Simulation summary

Q: What does rev-vdW-DF2//r2SCAN+rVV10 give for the reaction Si-H* + SiCl4 → Si-SiCl3* + HCl (ligand exchange on a hydrogen-ended surface) on Si(100)-(2×1) with H-Si-Si-H surface dimers (1.18 nm² surface cell) (remark: not checked against measurements)?
A: The E_ads before reaction (negative = bound) is -0.30 eV, the energy of reaction between isolated reactants and isolated products is 0.35 eV, the reaction energy from separated reactants to adsorbed products, before desorption is 0.18 eV and the ΔE_des of the gaseous product is 0.18 eV.

Q: What does HSE06-D3(BJ)//r2SCAN+rVV10 with a CCSD(T) cluster correction give for the reaction N-H* + InMe3 → N-InMe2* + CH4 (first ligand exchange) on α-cristobalite SiO₂(101) surface with 4.9 NH₂/nm² (1.63 nm² supercell) (remark: not checked against measurements; the surface is metastable, as it has a lower form)?
A: The adsorption energy E_ads of the reactant (negative = exothermic) is -1.21 eV, the E(separated products) − E(separated reactants) is -1.23 eV, the reaction energy from isolated reactants to adsorbed products (before desorption) is -1.44 eV and the energy required to desorb the gaseous product is 0.22 eV.

Task: estimate the RPBE//r2SCAN+rVV10 result for the reaction Si2H6(g) → Si2H5* + H* (dissociative adsorption) at the two atoms of one dimer (bare Ge and bare Ge) on H/Si(001)-(2×1), H-covered everywhere but the reaction site (2.36 nm² surface cell) (remark: not checked against measurements).
Answer: E_ads before reaction (negative = bound) 0.18 eV and energy of the product relative to the separated reactants -1.05 eV

Q: What does RPBE//r2SCAN+rVV10 give for the reaction SiCl2(g) → SiCl2* (addition to dangling bonds; the Si atom bridges the two sites) at the two atoms of one dimer (bare Ge and bare Ge) on 2×1-reconstructed clean Ge(001) (2.56 nm² surface cell) (remark: not checked against measurements; one of the step's bonds has already formed)?
A: The E_ads before reaction (negative = bound) is -0.56 eV.